compound; symmetry; theory; result
Pt2Se5Br4; P2/m; r2SCAN+D4; "ρ 6.53 g/cm³; energy relative to competing phases 62 meV/atom; N(EF) 0.18 per eV per atom"
RhTeBr; Pnma; r2SCAN; "ρ 6.89 g/cm³; energy relative to competing phases 136 meV/atom; crystal binding energy relative to isolated atoms 3.44 eV/atom"
Tl5Se2Br; I4/mcm; r2SCAN+rVV10; "ρ 8.71 g/cm³; energy relative to competing phases -13 meV/atom; crystal binding energy relative to isolated atoms 2.90 eV/atom"
Li2Hf(CN2)3; R-3c; r2SCAN; "ρ 3.77 g/cm³; energy relative to competing phases -20 meV/atom; crystal binding energy relative to isolated atoms 5.81 eV/atom"
LiYCl4; I4_1/a; r2SCAN+D4; "ρ 2.95 g/cm³; energy relative to competing phases 0 meV/atom"
Ca2AuIn; P4/mmm; PBE; "ρ 6.13 g/cm³; energy relative to competing phases 17 meV/atom; crystal binding energy relative to isolated atoms 2.92 eV/atom; N(EF) 0.61 per eV per atom"
Ra3Au2; R-3; r2SCAN; "ρ 8.54 g/cm³; energy relative to competing phases 12 meV/atom; crystal binding energy relative to isolated atoms 2.83 eV/atom; N(EF) 0.67 per eV per atom"
Zr5Os; C2/m; r2SCAN; "ρ 8.42 g/cm³; energy relative to competing phases 35 meV/atom; crystal binding energy relative to isolated atoms 6.27 eV/atom; N(EF) 1.17 per eV per atom"